{"compound": "monoclinic ZrO2", "space_group": "P21/c", "system": "Al on Zr's site next to interstitial H, charge +1, spin 1/2, about C1 symmetry, nucleus: H with 1 O at 0.97 Å, part of the defect, 3.08 Å from the atom with the most spin", "method": "DD-PBE0 on HSE06 geometries", "remark": "a lower, rearranged state exists", "isotropic ¹H hyperfine coupling a [MHz]": -0.72, "axial ¹H hyperfine coupling b (A∥ = a + 2b) [MHz]": 2.15, "net spin on the atom (in its Voronoi cell) [electrons]": 0.000}
{"compound": "amorphous 10:1:1 indium-gallium-zinc oxide", "system": "Ga atom (neighbours O at 1.92, 1.95, 1.99 and 2.00 Å; H at 1.63 Å; nearest metal In at 3.23 Å; 1.63 Å from the defect) at interstitial H (charge -1; as H on metal; nearest metals Ga at 1.6 Å, In at 2.9 Å, In at 3.1 Å, Zn at 3.2 Å and In at 3.3 Å)", "method": "r²SCAN", "remark": "such values missed their lab check; a learned potential made the glass; the structure isn't a minimum in HSE06; usually not the lowest form at this charge", "quadrupole coupling C_Q of ⁷¹Ga [MHz]": -20.7, "field-gradient asymmetry η": 0.46}
{"compound": "polar orthorhombic (Pca21) Hf0.5Zr0.5O2 with La on 12.5% of the cation sites and compensating vacancies on 3.12% of the O sites", "system": "(111) film at 0% biaxial strain, one quasi-random Hf14Zr14La4O62 cell, uniform polarization reversal with oxygen crossing the cation planes, through Pbcm", "method": "HSE06 on r2SCAN+rVV10 geometries", "remark": "not checked against measurements; includes an atom's hop to another site", "switching barrier [meV per formula unit]": 197.2}
{"compound": "Co", "space_group": "Fm3̄m, no. 225", "system": "Ar trapped at a vacancy, spin-polarized, FM order", "method": "PBEsol on rescaled RPBE geometries", "remark": "not checked against measurements; the small cell strains the interstitial, raising its energy", "log10 of the vacancies per host atom needed to trap half of the Ar (100 °C)": -71.7, "log10 of the vacancies per host atom needed to trap half of the Ar (400 °C)": -40.1, "log10 of the vacancies per host atom needed to trap half of the Ar (800 °C)": -25.3}
{"compound": "OH- and NH-covered beta-phase Si₃N₄(0001) (6.0 and 6.0 per nm², respectively)", "system": "C atom (bonded to 3 H and Al; one of 2 alike) of intact adsorbed AlMe2(OiPr), at a coverage of 0.67/nm²", "method": "PBEsol ΔSCF on r2SCAN+rVV10 geometries", "remark": "not checked against measurements; the surface is metastable, as it has a lower form", "core-level C 1s binding-energy shift (relative to C bonded to 3 H and Al in gaseous AlMe2(OiPr)) [eV]": -1.16}
{"compound": "m-HfO₂", "system": "F_O–In_Hf, O site in a shell of 3 Hf, mean radius 2.08 Å, charge states -1 and -2 with net moments of 1 μB and 0 μB respectively", "method": "HISS", "remark": "one charge is never the lowest (negative U); it has rearranged away from the named sites; the host also self-traps holes; such values missed their lab check", "vertical emission energy if radiative (hole capture at charge -2) [eV]": 2.93}
{"compound": "β-Ga2O3", "space_group": "C2/m", "system": "C on O's site next to interstitial Li, charge 0, spin 1/2, on the O site with 4 Ga at a mean 2.01 Å, about C1 symmetry, nucleus: Ga with 5 O at 1.89 to 2.14 Å, 1 C at 2.00 Å and 1 Li at 2.27 Å, 2.0 Å from the atom with the most spin", "method": "PBEsol on HSE06 geometries", "remark": "this charge is never the stable one", "quadrupole coupling eQVzz/h of ⁶⁹Ga [MHz]": -48.7, "net spin on the atom (in its Voronoi cell) [electrons]": -0.001}
{"compound": "NiSi", "space_group": "Pnma, no. 62", "system": "dissolved Os, element-rich limits at μi = μi(pure element) or where a vacancy formation energy reaches zero, other compounds neglected", "method": "optB86b-vdW on r2SCAN geometries", "remark": "the same calculation in r2SCAN missed its lab check", "equilibrium activation energy of diffusion by Ni vacancies, from its most stable site (Ni-rich) [eV]": 4.88, "equilibrium activation energy of diffusion by Ni vacancies, from its most stable site (Si-rich) [eV]": 3.90}